Computed values

| formula | symmetry | system | theory | electron affinity χ [eV] |
|---|---|---|---|---|
| SrBiO2Br | Cmcm | (100) surface, 8.8 Å film | hybrid DFT (HSE06) | 4.2 |